First-principles data

| formula | system | functional | remark | result |
|---|---|---|---|---|
| a-HfO2 (6.7 OH/nm²) | reaction O-[C3H9Si]* + MoO2Cl2 → O-MoOCl2(O[C3H9Si])* at a full inhibitor layer of (dimethylamino)trimethylsilane (bound by SiMe3(NMe2) + H* → SiC3H9* + C2H7N; 2.5 per nm²), less one molecule per cell,, in-plane cell area 1.19 nm², pressure of the gas 10 Pa | transition-state theory on optB88-vdW//r2SCAN+rVV10 | not checked against measurements; one patch of a glass that a learned potential made; with estimated vibrations | log10 of the first-order rate constant for reaction of the adsorbed species, in s⁻¹, at 400 °C -2.2 |
| Ru(0001) with an adatom | reaction Ru(acac)2* + Hacac(g) → Ru(acac)3* + 0.5 H2(g) at the added Ru atom (originally bonded to 3 Ru), 1.57 nm² cell | rev-vdW-DF2//r2SCAN+rVV10 | not checked against measurements; crowded by its periodic images; its electronic state is in doubt | reaction energy of the ligand uptake step -0.85 eV |
| adsorbed SiH3 on a NiSi(111) surface terminated by nickel and silicon and already carrying 1.9 acetylacetonate ligands per square nanometer | 1.54 nm² cell, acac: acetylacetonate | rev-vdW-DF2 | - | net Bader charge of the adsorbate -0.04 e; work function change upon adsorption, ΔΦ 0.04 eV; top harmonic vibrational frequency of the adsorbed species 2135 cm⁻¹ |
| gaseous SnMe(OH)2⁺ | singlet, cation of: dihydroxo(methyl)tin | ωB97X-D3(BJ) | - | stockholder (Hirshfeld) charge on Sn 1.02 e; Hirshfeld charge of the methyl ligand 0.17 e; Hirshfeld charge on each OH ligand -0.10 e |
| perovskite SrTiO3 with 2 Sn for Ti in 8 formula units | one quasi-random cell, stress-free | r2SCAN+rVV10 | not checked against measurements | ΔE vs. 0.75 SrTiO3 (perovskite) + 0.25 SrSnO3 (perovskite) 28.7 meV per formula unit |
| gas-phase dissociative electron attachment e⁻ + MoCl4(OtBu) → MoCl4⁻ + OtBu | - | r2SCAN-D4//ωB97X-D3(BJ) | not checked against measurements | 0 K thermochemical limit for the reaction 0.00 eV |
| Mo solute at the Cu Σ5(310)[001] STGB (fcc) | substitutional (Cu replaced), solute loading 4.95 atoms per nm² | PBEsol + Landauer transport | the same calculation in r2SCAN missed its lab check on pure metals' clean boundaries; what a magnetic solute adds depends strongly on the functional; the functionals differ on the solute's moment; may not be converged; its magnetic state is unsure | spin-up specific resistance 1.79 fΩ m²; specific resistance for spin-down electrons 1.79 fΩ m² |
| 4H-polytype SiC(11-20) otherwise covered by H | reaction CH3* → CH2* + H* (decomposition of an adsorbed fragment; the group's H moves to a surface C atom that is bonded to its site) at two bonded surface atoms (Si-CH3 and bare C), surface supercell of 1.07 nm² | rev-vdW-DF2//r2SCAN+rVV10 | r2SCAN+rVV10 missed its lab check on barriers | reaction barrier 1.81 eV; reverse reaction barrier 1.73 eV |
| amorphous Si2N2O | reaction Si-O + H2O → Si-OH + H-O of one molecule with one Si-O bond, at one 1.64 Å bond picked as typical, with the attacked Si bonded to 1 O and 3 N, and the leaving O to 2 Si at an angle of 114° to the bond | r2SCAN+rVV10 | this method missed its lab check on reaction energies; a learned potential made the glass; other bonds change too; the attacked bond doesn't fully break | reaction energy ΔE referenced to the isolated molecule and the bare glass, negative if favorable 1.21 eV |
| Hf0.5Zr0.5O2 in the polar orthorhombic Pca2_1 phase | -2% biaxially strained (111) film, disorder represented by a single Hf16Zr16O64 SQS, concerted polarization flip via Pbcm as the oxygens pass between cations from one side of their plane to the other | r²SCAN | the same calculation in r2SCAN+rVV10 missed its lab check; real films switch at far lower fields | intrinsic coercive field from max. dE/dP along the path, forward switching 15.6 MV/cm; homogeneous-switching coercive field from the path's steepest slope, backward 15.6 MV/cm |
| gaseous BFCl2⁺ | doublet, cation of: dichlorofluoroborane | ωB97X-D3(BJ) | - | harmonic normal-mode frequency no. 1 of 6 counted from the lowest 248 cm⁻¹; harmonic normal-mode frequency no. 2 of 6 counted from the lowest 316 cm⁻¹; harmonic normal-mode frequency no. 3 of 6 counted from the lowest 448 cm⁻¹; harmonic normal-mode frequency no. 4 of 6 counted from the lowest 593 cm⁻¹; harmonic normal-mode frequency no. 5 of 6 counted from the lowest 702 cm⁻¹; harmonic normal-mode frequency no. 6 of 6 counted from the lowest 1553 cm⁻¹ |
| interstitial O2 molecule in a-InGaZnO of composition In:Ga:Zn = 4:1:1 | site adjoining a void, optimized at q = 0 to O2 of spin multiplicity 3, one O with a 2.33 Å bond to Zn, the other with no M–O bond, ε_F at the CBM, chemical potential from O2 gas | HSE06 | a learned potential made the glass; not checked against measurements, and a related check on crystals missed; without dispersion; one site in one model | formation energy in charge state 0 1.05 eV; formation energy in charge state -1 0.76 eV; formation energy in charge state -2 0.32 eV |
| a-TiO2 (4.1 OH/nm²) | reaction HfCl4 → HfCl4* (between the inhibitors) at a full inhibitor layer of 3-hexyne (bound by hexyne + H* → C6H11*; 2.7 per nm²), supercell area of 1.46 nm² | r2SCAN+rVV10 | not checked against measurements; one patch of a glass that a learned potential made | reaction energy from the separated reactants to the adsorbed products -1.87 eV |
| the reaction 4 Al(C2H5)3(g) + 2 Ti(CH3)Cl3(g) → TiAl2(s) + 2 Al(C2H5)2Cl(g) + TiCl4(g) + 9 C2H2(g) + 14 H2(g) | - | r2SCAN+rVV10//rev-vdW-DF2 | this method missed its lab check, putting depositions too far uphill | electronic energy of reaction 28.51 eV; Gibbs free energy of reaction at 200 °C and 1 bar partial pressure of each gas 13.16 eV; Gibbs free energy of reaction at 300 °C and 1 bar partial pressure of each gas 10.64 eV; Gibbs free energy of reaction at 400 °C and 1 bar partial pressure of each gas 8.09 eV |
| gas-phase electron-impact dissociative ionization Hf(SiH3)Cl3 + e⁻ → SiH3⁺ + HfCl3 + 2e⁻ | - | r2SCAN-D4//ωB97X-D3(BJ) | not checked against measurements | 0 K thermochemical limit for the reaction 10.84 eV |
| the reaction CH2CHCH* → CHCHCH* + H* on Co/Si-terminated CoSi2(110) | - | optB88-vdW//rev-vdW-DF2 | not checked against measurements | surface reaction energy ΔE, each adsorbate in its own cell -0.32 eV |
| SiCl4/NiAl(110) adsorption system with a bare substrate | coverage 1.08 × 10¹⁴ cm⁻², molecular state | r2SCAN+rVV10 | at best metastable, as a reacted form is lower in r2SCAN+rVV10 | net Bader charge of the adsorbate -0.05 e; adsorption-induced work function change -0.19 eV |
| clean (110) facet of Mo | MoOF4 adsorbed on a full inhibitor layer of acetylacetone (enol) (bound by Hacac → C5H7O2* + ½ H2; 3.3 per nm²), less one molecule per cell,, supercell area of 1.54 nm² | transition-state theory on optB88-vdW//r2SCAN+rVV10 | not checked against measurements; its electronic state is in doubt; with estimated vibrations | E_a(molecular desorption, 400 °C) in the Arrhenius rate law 2.68 eV; log10 k_des (k_des in s⁻¹) for desorption of the intact molecule at 250 °C -8.6; log10 k_des (k_des in s⁻¹) for desorption of the intact molecule at 400 °C -2.8; log10 k_des (k_des in s⁻¹) for desorption of the intact molecule at 550 °C 0.8 |
| the aqueous cleavage of the Si-O bond of SiF3-OSi(OSiH3)3 (a cluster model of SiO2) by OH⁻ | 3 further explicit waters, etchant at 1 mol/L, associative path | PBE0-D3(BJ)/SMD//B3LYP-D4 | this method missed its lab check; no saddle was found, so a constrained structure stands in for it | Gibbs energy of activation for TS1 measured from the separated reactants (Si-O formation and H transfer, 25 °C) 37.7 kJ mol⁻¹ |
| gaseous SiCl3(dmae)⁻ | doublet, anion of: trichloro(2-dimethylaminoethoxy)silane | ωB97X-D3(BJ) | - | narrowest Cl–Si–N angle 83 deg; θ_max(Cl–Si–N) 174 deg; narrowest Cl–Si–O angle 96 deg; θ_max(Cl–Si–O) 100 deg; angle subtended at Si by N and O 74 deg |
| overlayer of CH3O on Al-terminated RuAl(100) | A = 1.07 nm² | optB88-vdW//rev-vdW-DF2 | not checked against measurements; the surface itself rearranges; at best metastable in rev-vdW-DF2; a forced packing, past saturation | mean formation energy per adsorbate at 13.0 per nm², referenced to CH4(g), H2O(g) and H2(g) 0.49 eV |
| the aqueous cleavage of the Si-Si bond of Si(OH)3-SiH3 (a cluster model of silicon) by F⁻ | 4 further explicit waters, etchant at 1 mol/L, associative path | PBE0-D3(BJ)/SMD//B3LYP-D4 | this method missed its lab check | Gibbs free energy of association of the separated reactants into the reactant complex at 25 °C 2.3 kJ mol⁻¹; activation free energy from the separated reactants to the first transition state (Si–F bond formation) at 25 °C 43.9 kJ mol⁻¹; ΔG for forming the first intermediate, an adduct, from the separate reactants at 25 °C 25.5 kJ mol⁻¹; ΔG(TS2, Si–Si cleavage) vs. separated reactants at 25 °C 45.7 kJ mol⁻¹; free energy of intermediate 2, with the bond cleaved and a new group on the centre, relative to the isolated reactants at 25 °C 14.1 kJ mol⁻¹; ΔG(TS3, H transfer) vs. separated reactants at 25 °C 14.1 kJ mol⁻¹ |
| dissociative ionization of gas-phase MnOBr2 by electron impact to give MnBr2⁺ + O + 2e⁻ | - | CCSD(T)//ωB97X-D3(BJ) | not checked against measurements; some of this molecule's thresholds have a large triples correction; spin-contaminated | 0 K thermochemical limit for the reaction 12.81 eV |
| PbTiO3(001) thin-film capacitor (polar tetragonal P4mm phase) with VN(001) electrodes at zero bias (short circuit) | 17 cation planes thick, ending in TiO2, rock-salt VN strained to fit the film, abrupt single-domain model, planes counted from the interface that the polarization points away from | r2SCAN+rVV10 | not checked against measurements; the electrode is strained by up to 5.3% | avg. cation Bader charge, cation plane no. 1 2.27 e; avg. cation Bader charge, cation plane no. 2 1.44 e; avg. cation Bader charge, cation plane no. 3 2.30 e; avg. cation Bader charge, cation plane no. 4 1.43 e; avg. cation Bader charge, cation plane no. 5 2.30 e; avg. cation Bader charge, cation plane no. 6 1.43 e |
| the reaction Ti(N(CH3)2)2Cl2* → Ti(N(CH3)2)Cl2* + N(CH3)2* on Al-terminated Al3Ti(110) | - | RPBE//rev-vdW-DF2 | - | forward barrier E_a,fwd, referenced to the adsorbed reactant 0.53 eV; transition-state energy relative to the gas-phase reactant 0.36 eV |
| a-In-Ga-O (cation ratio In:Ga = 2:1) | O atom (neighbours Ga at 1.84 Å (which has 3 O), Ga at 1.85 Å (4 O), In at 2.23 Å (5 O); 2.95 Å from the defect) at an O vacancy (charge +1; the missing O was bonded to 1 In and 2 Ga; nearest metals Ga at 1.8 Å, Ga at 2.1 Å, In at 2.3 Å, In at 3.1 Å and In at 3.5 Å) | r²SCAN | not checked against measurements; a learned potential made the glass; it may ionize in a larger cell; this form is never the stable one in HSE06 | isotropic component of the ¹⁷O hyperfine tensor -47.9 MHz; ¹⁷O hyperfine principal value (smallest in magnitude) -38.8 MHz; ¹⁷O hyperfine principal value (intermediate in magnitude) -38.9 MHz; oxygen-17 principal hyperfine parameter A of largest magnitude -65.9 MHz |
| pristine (100) surface of TiN | phenol adsorbed, supercell area of 1.16 nm² | r2SCAN+rVV10 | not checked against measurements | non-dissociative adsorption energy (negative if bound) -1.13 eV |
| H-passivated Si(100)-2×1 (one H on every dimer atom) after H-to-F exchange at an areal density of 5.1 nm⁻² | recoil ejection of F from the surface, outermost F atom with 1 F-Si bond to the surface, recoil along the outward surface normal, 1.18 nm² cell, 0 K | r2SCAN molecular dynamics | not checked against measurements | estimated outward kinetic energy of the ejected F atom after a recoil of 6.846 eV 0.17 eV; estimated outward kinetic energy of the ejected F atom after a recoil of 8.34 eV 1.96 eV |
| the reaction Cu(hfac)(vtms)* → Cu(hfac)* + vtms* on Al-terminated θ-CuAl2(001) precovered with 15.9 Al per nm² | 1.83 nm² cell, hfac: hexafluoroacetylacetonate, vtms: vinyltrimethylsilane, SiC5H12 | harmonic transition-state theory on optB88-vdW//rev-vdW-DF2 | the same calculation in rev-vdW-DF2 missed its lab check on clean surfaces' barriers; the surface itself rearranges; only an estimate, as no saddle converged; may be too fast, as any rise to the separated fragments isn't counted; further bonds break past the saddle | log10 of the reactive sticking coefficient at 300 °C 0.0 |
| gas-phase dissociation AlMe(NH2)2 → Al(NH2)2 + CH3 | - | r2SCAN-D4//ωB97X-D3(BJ) | not checked against measurements | dissociation energy at 0 K 3.35 eV |
| vapor-phase Zr(SH)3 splitting into neutral Zr(SH)2 and SH fragments | - | ωB97M-V//ωB97X-D3(BJ) | not checked against measurements; a ground state's spin is unsure | dissociation energy at 0 K 4.00 eV |
| Sn–O bond cleavage in Sn(OH)3-OSn(OH)3 (a cluster model of SnO2) by Cl⁻ in aqueous solution | 3 extra explicit H2O, [etchant] = 1 M, incoming ligand coordinates to the metal first | ωB97M-V/C-PCM//B3LYP-D4 | this method missed its lab check; the metal has fewer neighbors than in many solids, so may react far more easily than its film; the metal may hold too few waters; ωB97M-V's barriers on metals are below measured ones; forms with a further bridge, which can be much lower, were left out | overall free-energy barrier ΔG‡ (25 °C, largest climb from the reactants or any earlier minimum) 41.5 kJ mol⁻¹; log10 k (Eyring, per bond, k in s⁻¹, 25 °C, 1 M etchant) 5.5 |